First-principles data

[r2SCAN on HSE06 geometries] monoclinic HfO2 (P21/c), F on O's site next to interstitial F, charge -1, spin 1/2, on the O site with 3 Hf at a mean 2.08 Å, about C1 symmetry: total spin population on the F atoms = 0.01 electrons, total spin population on the Hf atoms = 0.65 electrons, total spin population on the O atoms = 0.34 electrons
[HSE06] wurtzite GaN (P63mc), P_N-F_i complex, net charge 0, electron spin 1/2, roughly Cs local symmetry (remark: this charge is never the stable one): total spin population on the F atoms = 0.13 electrons, total spin population on the Ga atoms = 0.20 electrons, total spin population on the N atoms = 0.27 electrons, total spin population on the P atoms = 0.40 electrons
[PBEsol on HSE06 geometries] InGaZnO4 (P2/m), F on O's site next to Li on Zn's site, Ga and Zn ordered in rows, charge +2, spin 1, on the O site with 3 In and 1 Zn at a mean 2.12 Å, about C1 symmetry: total spin population on the F atoms = 0.01 electrons, total spin population on the Ga atoms = -0.03 electrons, total spin population on the In atoms = 0.00 electrons, total spin population on the Li atoms = 0.00 electrons, total spin population on the O atoms = 1.89 electrons, total spin population on the Zn atoms = 0.14 electrons
[DD-PBE0 on HSE06 geometries] bixbyite In2O3 (Ia-3), F_i-F_i complex, q = -1, S = 1/2, approximately C1 symmetry: total spin population on the F atoms = 0.06 electrons, total spin population on the In atoms = -0.02 electrons, total spin population on the O atoms = 0.96 electrons
[HSE06] alpha-quartz SiO2 (P3221), F_O-V_Si complex, q = 0, S = 1/2, approximately C1 symmetry: total spin population on the F atoms = 0.00 electrons, total spin population on the O atoms = 1.00 electrons, total spin population on the Si atoms = 0.00 electrons
[DD-PBE0 on HSE06 geometries] wurtzite ZnO (P63mc), F_O-N_O complex, net charge +1, electron spin 1/2, roughly Cs local symmetry: total spin population on the F atoms = 0.00 electrons, total spin population on the N atoms = 0.68 electrons, total spin population on the O atoms = 0.19 electrons, total spin population on the Zn atoms = 0.14 electrons
[r2SCAN on HSE06 geometries] baddeleyite (ZrO2), F_O-V_O complex, defect charge 0, S = 1/2, O positions (4 × Zr, d_avg = 2.21 Å) and (3 × Zr, d_avg = 2.09 Å), ~C1 point symmetry: total spin population on the F atoms = 0.04 electrons, total spin population on the O atoms = 0.23 electrons, total spin population on the Zr atoms = 0.73 electrons
[DD-PBE0 on HSE06 geometries] ordered Hf0.5Zr0.5O2 (Pc), F_O-V_O complex, polar orthorhombic phase, Hf and Zr in alternate (001) planes, charge 0, spin 1/2, on the O site with 2 Hf and 1 Zr at a mean 2.11 Å and the O site with 2 Hf and 2 Zr at a mean 2.19 Å, about C1 symmetry: total spin population on the F atoms = 0.01 electrons, total spin population on the Hf atoms = 0.33 electrons, total spin population on the O atoms = 0.28 electrons, total spin population on the Zr atoms = 0.39 electrons